First-principles data

Q: What does r2SCAN+rVV10 give for ZnIr2Te4 (Fd-3m)?
A: The formation energy from the elements is -0.32 eV atom⁻¹.

Q: What does r2SCAN+U give for Na3SrFe2P3O12 (C2/c, #15)?
A: The formation energy from the elements is -2.49 eV atom⁻¹.

Q: What does r2SCAN+rVV10 give for SiO4Se (P2_1/c, #14)?
A: The formation energy from the elements is -1.83 eV atom⁻¹.

Task: estimate the r2SCAN+rVV10 result for silicon(IV) sulfide (Fdd2, #43).
Answer: formation energy from the elements -0.74 eV atom⁻¹
In experiments on SiS2 (Ibam), the formation enthalpy is -0.8658 eV/atom (298 K).

Q: What does r2SCAN give for the iron beryllium germanide FeBeGe (I4mm, #107)?
A: The formation energy from the elements is 0.07 eV atom⁻¹.

Task: estimate the r2SCAN+rVV10 result for intermetallic RbNa2Bi (Fm-3m, #225).
Answer: formation energy from the elements -0.51 eV atom⁻¹

Q: What does r2SCAN give for W2OsN (P-6m2)?
A: The formation energy from the elements is -0.11 eV atom⁻¹.

Task: estimate the r2SCAN result for Rb2Mo2O7 (Cmce).
Answer: formation energy from the elements -2.22 eV atom⁻¹

Task: estimate the r2SCAN+rVV10 result for HgSr2SbO6 (C2/m, #12).
Answer: formation energy from the elements -1.98 eV atom⁻¹

Task: estimate the r2SCAN+U result for InCrB2O6 (R-3, #148).
Answer: formation energy from the elements -2.46 eV atom⁻¹

Q: What does r2SCAN give for ordered Hf0.9375Ti0.0625O2 (R3m, #160)?
A: The formation energy from the elements is -3.71 eV atom⁻¹.

Task: estimate the r2SCAN result for the calcium platinum gold boride CaPt2AuB (P4/nmm, #129).
Answer: formation energy from the elements -0.64 eV atom⁻¹

Task: estimate the HSE06+D3 result for Cu2SbI2 (R3m).
Answer: formation energy from the elements -0.16 eV atom⁻¹

Task: estimate the r2SCAN result for the potassium iridium arsenide KIr2As2 (I4/mmm, #139).
Answer: formation energy from the elements -0.55 eV atom⁻¹

Q: What does r2SCAN+rVV10 give for Ba3La2Ge2S4 (R-3m)?
A: The formation energy from the elements is -1.98 eV atom⁻¹.

Q: What does r2SCAN+rVV10 give for BaAs2O6 (C2, #5)?
A: The formation energy from the elements is -1.86 eV atom⁻¹.

Task: estimate the r2SCAN result for YTaIr2Sb2 (I-42d).
Answer: formation energy from the elements -0.88 eV atom⁻¹

Task: estimate the r2SCAN+rVV10 result for BiSbTe (P3m1, #156).
Answer: formation energy from the elements -0.08 eV atom⁻¹

Task: estimate the r2SCAN result for SnIrO4 (Cmmm).
Answer: formation energy from the elements -1.31 eV atom⁻¹

Q: What does r2SCAN+D4 give for ScPTe (P4/nmm, #129)?
A: The formation energy from the elements is -1.10 eV atom⁻¹.

Q: What does r2SCAN give for Fe2CoAs2P4 (P-1)?
A: The formation energy from the elements is -0.35 eV atom⁻¹.

Task: estimate the r2SCAN result for chromium diboride (P6_3/mmc, #194).
Answer: formation energy from the elements -0.18 eV atom⁻¹
Experiment gives CrB2 (P6/mmm) a formation enthalpy of -130 kJ/mol (298 K).

Q: What does r2SCAN+rVV10 give for Pb2Ag2Te2Se (R-3m, #166)?
A: The formation energy from the elements is -0.34 eV atom⁻¹.

Task: estimate the r2SCAN result for SnB12Cl12 (R3, #146).
Answer: formation energy from the elements -0.83 eV atom⁻¹

Q: What does HSE06 give for InZn2PN4 (Pmn2_1, #31)?
A: The formation energy from the elements is -0.36 eV atom⁻¹.

Q: What does r2SCAN+rVV10 give for SnCs2Br2F2 (Pnma, #62)?
A: The formation energy from the elements is -2.21 eV atom⁻¹.

Task: estimate the r2SCAN result for the lanthanum indium gallium oxide La3In2Ga3O12 (Ia-3d, #230).
Answer: formation energy from the elements -2.71 eV atom⁻¹

Task: estimate the r2SCAN+rVV10 result for the titanium niobium oxide Ti2NbO (Cmmm, #65).
Answer: formation energy from the elements -1.46 eV atom⁻¹

Task: estimate the r2SCAN result for MgTi2ZnAl4 (Pmmm).
Answer: formation energy from the elements -0.35 eV atom⁻¹

Task: estimate the r2SCAN result for Te2SeO7 (Pmn2_1, #31).
Answer: formation energy from the elements -0.89 eV atom⁻¹

Task: estimate the r2SCAN result for Rh3SnGe2 (P-62m) (no spin).
Answer: formation energy from the elements -0.48 eV atom⁻¹

Q: What does r2SCAN+rVV10 give for MgIn3Sb3Te (R3m)?
A: The formation energy from the elements is -0.32 eV atom⁻¹.